DFT results

With r2SCAN+rVV10, we obtain for ZrSiSe(001) on t-ZrO₂(001) a shortest nearest-neighbor distance across the interface of 2.37 angstrom and an interface dipole barrier of 0.400 eV.

With r2SCAN+rVV10, we obtain for Ta(111) on V₂MoO₈(010) a shortest nearest-neighbor distance across the interface of 2.00 angstrom and an interface dipole barrier of -2.78 eV.

With r2SCAN+rVV10, we obtain for Pd₂Si(101̄0) on ThSiO₄(100) a shortest nearest-neighbor distance across the interface of 1.74 angstrom and an interface dipole barrier of 1.25 eV.

Calculations on Pm-3m TbHg(100) on R3c LiNbO3(11-20) with r2SCAN+rVV10 yield a shortest nearest-neighbor distance across the interface of 2.17 angstrom and an interface dipole barrier of -0.395 eV.